Computed values

Q: What does r²SCAN give for O8P2ScSr (C2/m)?
A: The mean Bader charge on strontium atoms is 1.71 e, the mean Bader charge on scandium atoms is 2.23 e, the mean Bader charge on phosphorus atoms is 3.89 e and the mean Bader charge on oxygen atoms is -1.47 e.

Task: estimate the r²SCAN result for intermetallic Co5Ni (C2/m).
Answer: mean Bader charge on cobalt atoms 0.04 e and mean Bader charge on nickel atoms -0.20 e